Simulation summary

- freestanding (110)-oriented tetragonal Hf0.5Zr0.5O2 (P42/nmc) thin film with a thickness of 6 cation layers, indexed on a 3.6 × 3.6 × 5.2 Å cell, Hf and Zr in alternate planes, with 2 HF taken up on each face per 26 Å² cell: r2SCAN+rVV10 (remark: not checked against measurements; it may have no barrier to the lower form; only metastable) surface stress f along the 5.06 Å cell axis (f > 0 for tension) 0.91 N/m, tension-positive surface stress at right angles to the cell's 5.06 Å side 1.48 N/m, magnitude of the surface shear stress along the 5.06 Å cell edge 0.00 N/m